Simulation summary

ordered SrS0.5Se0.5 (P4/mmm, tetragonal), -1.5% (110) biaxial strain by r2SCAN => strain normal to the (110) plane 0.465 %
LaNiSb2 (P4/nmm, tetragonal), -0.5% (110) biaxial strain by r2SCAN => strain normal to the (110) plane 0.411 %
Ti4PtLi (P4/mmm), -1.6% biaxial strain in the (110) plane by r2SCAN => strain normal to the (110) plane 1.109 %
ZrSiO4 (I4_1/amd, tetragonal), +1% (110) biaxial strain by r2SCAN => strain normal to the (110) plane -1.187 %
FeIr3 (P4/mmm, tetragonal), +2.4% (110) biaxial strain by PBEsol => strain normal to the (110) plane -1.156 %
Al3P2As (I-4m2, tetragonal), +0.5% (110) biaxial strain by PBEsol => strain normal to the (110) plane -0.516 %
Sc3CoIn2 (P4/mmm, tetragonal), -1.2% (110) biaxial strain by PBEsol => strain normal to the (110) plane 0.883 %
Ta2Pb (I4/mmm, tetragonal), -1.2% (110) biaxial strain by r2SCAN => strain normal to the (110) plane 0.806 %
chalcopyrite-type ZnSnSb2, -0.75% (110) biaxial strain by r2SCAN => strain normal to the (110) plane 0.476 %
Mg2CdZnSe4 (P-4m2, tetragonal), -1% (110) biaxial strain by r2SCAN => strain normal to the (110) plane 1.327 %
Li2LaAlO4 (I-42m, tetragonal), +1.6% (110) biaxial strain by r2SCAN => strain normal to the (110) plane -1.395 %
HfV3P2 (I4mm), +1.5% biaxial strain in the (110) plane by r2SCAN => strain normal to the (110) plane -0.657 %
ordered AlP0.5As0.5 (P-4m2, tetragonal), -3% (110) biaxial strain by r2SCAN => strain normal to the (110) plane 2.800 %
ordered ZnS0.5Se0.5 (I-42d, tetragonal), +0.5% (110) biaxial strain by HSE06 => strain normal to the (110) plane -0.361 %
GaB2N2P (I-4m2), -0.5% biaxial strain in the (110) plane by r2SCAN => strain normal to the (110) plane 0.343 %
CdZn3Se4 (P-4m2), +0.75% biaxial strain in the (110) plane by HSE06 => strain normal to the (110) plane -0.922 %
beta-Sn, +1% (110) biaxial strain by r2SCAN => strain normal to the (110) plane -0.614 %
V2Cr3 (I4/mmm, tetragonal), -0.5% (110) biaxial strain by r2SCAN => strain normal to the (110) plane 0.561 %
Hf8Rh2AgAu (I4/mmm), -2% biaxial strain in the (110) plane by r2SCAN => strain normal to the (110) plane 1.988 %
ScGa2AlN4 (P-4m2, tetragonal), -2% (110) biaxial strain by r2SCAN => strain normal to the (110) plane 2.285 %
ZrTiCo2Cu2In2 (P-4m2, tetragonal), -1.6% (110) biaxial strain by r2SCAN => strain normal to the (110) plane 2.188 %
Mn3FeNi2 (P4/mmm, tetragonal), +3% (110) biaxial strain by r2SCAN => strain normal to the (110) plane 0.632 %
Zr2Si2TeSe (P4mm, tetragonal), -2% (110) biaxial strain by r2SCAN => strain normal to the (110) plane 0.604 %
BaCaMg (I4mm, tetragonal), -1% (110) biaxial strain by r2SCAN => strain normal to the (110) plane 0.361 %